formula & symmetry & system & functional & remark & lowest value of q among the stable charge states [e] \\
\hline
InAl₃As₄ (indium aluminum arsenide) & P4̄3m & interstitial titanium atom, alloy with an ordered atomic arrangement & HSE06 & a lower state may be missing; a further charge may be stable; this method missed its lab check & 0.00 \\
Zn2SnO4 & P4122 & Pt on Sn's site & r²SCAN with HSE06 band edges & - & 0.00 \\
MgZn₇Se₈ (magnesium zinc selenide) & F4̄3m & iridium-for-magnesium substitution, alloy with an ordered atomic arrangement & HSE06 & - & -1 \\
zinc blende gallium antimonide & - & platinum-for-gallium substitution & DD-RSH-CAM & a charge may not be stable; a further charge may be stable & -2 \\
InAlP₂ (indium aluminum phosphide) & P4̄m2 & interstitial ruthenium atom & DD-RSH-CAM & a lower state may be missing; a charge may not be stable; a further charge may be stable; this method missed its lab check & -2 \\
Al4Sb3As & P-43m & interstitial Mg, an ordered alloy & DD-RSH-CAM & a further charge may be stable; a lower state may be missing; the guest may have taken a host atom's site; this method missed its lab check & 0.00 \\
YAG garnet & - & cobalt-for-yttrium substitution & DD-RSH-CAM & a further charge may be stable; this method missed its lab check & -1 \\
bixbyite dysprosium oxide & - & selenium-for-oxygen substitution & r²SCAN with HSE06 band edges & a further charge may be stable & -1 \\
Al₇BN₈ & Cm & nickel-for-aluminum substitution, ordered alloy, Wyckoff position 4b, coordinated by 4 N at an average distance of 1.90 Å & HSE06 & a charge may not be stable; the carriers may be the host's own; this method missed its lab check & -3 \\
CuAu-I GaAlAs₂ & - & tellurium-for-arsenic substitution, alloy with an ordered atomic arrangement & DD-RSH-CAM & this method missed its lab check & 0.00 \\
YAl₃N₄ (yttrium aluminum nitride) & Cm & arsenic-for-yttrium substitution, alloy with an ordered atomic arrangement & DD-RSH-CAM & a charge may not be stable & -2 \\